orthorhombic RbO(011)/trigonal barium zincate (0001), coincidence cell 3
functional: r2SCAN+rVV10
interfacial work of separation: 0.694 J/m²
shortest distance across the interface: 1.89 angstrom
interface dipole potential: -1.92 eV

rock-salt indium monotelluride (110)/rhombohedral LaCuO$_3$(11$\bar{2}$0)
functional: r2SCAN+rVV10
interfacial work of separation: 1.63 J/m²
shortest distance across the interface: 2.05 angstrom
CPD: -1.55 eV

Pbam PbZrO3(001) on I-42d CuGaSe2(101)
functional: r2SCAN+rVV10
interfacial work of separation: 0.966 J/m²
shortest distance across the interface: 1.88 angstrom
interface dipole potential: -1.72 eV

Fm-3m TaC(100) on P63/mmc GaSe(0001)
functional: r2SCAN+rVV10
remark: this method failed a lab check: work of separation
interfacial work of separation: 0.607 J/m²

P63/mmc Hf(0001) on P-3m1 Ti2O(01-11)
functional: r2SCAN+rVV10
interfacial work of separation: 3.56 J/m²
shortest distance across the interface: 2.32 angstrom
CPD: 0.931 eV

orthorhombic chromium sulfide bromide (001)/rhombohedral alumina(01$\bar{1}$2)
functional: r2SCAN+rVV10
interfacial work of separation: 0.331 J/m²
shortest distance across the interface: 3.12 angstrom
interface dipole potential: -0.618 eV

fcc palladium(111)/orthorhombic InGaN$_2$(010) [wurtzite (10-10)], coincidence cell 3
functional: r2SCAN+rVV10
remark: this method failed a lab check: work of separation
interfacial work of separation: 2.64 J/m²

hexagonal tungsten mononitride (10$\bar{1}$0)/L21 Co$_2$FeSi(100)
functional: r2SCAN+rVV10
interfacial work of separation: 3.41 J/m²
shortest distance across the interface: 2.05 angstrom
CPD: 0.761 eV